BiBr in C2/m, No. 12 by r2SCAN+D4 → cell volume per atom 35.5 Å3/atom
Hf3Tc3GaGe2 in P-62m by DFT (r2SCAN) → Allen-Dynes logarithmic average frequency ω_ln calculated with the r2SCAN functional 14.2 meV, defect-free London length λ_L with the r2SCAN functional 113 nm, clean-limit coherence length 149 nm, spread of SC gap Δ(k) over the FS, r2SCAN 79 %, λ⟨ω²⟩ (r2SCAN) 151 meV²
CaIrGe₂ in Cmcm, No. 63 by DFT (r2SCAN) → calculated VBM–CBM gap 0.00 eV
NaBaCeSbO₆ in F-43m, No. 216 by the Bethe-Salpeter equation (on r2SCAN's bands) → total oscillator strength of the first bright excitonic transition 0.98 per nm³, exciton singlet–triplet splitting 4.7 meV, E_b^BSE (lowest singlet exciton) 1.093 eV, energy of the first bright exciton relative to the lowest singlet exciton 369 meV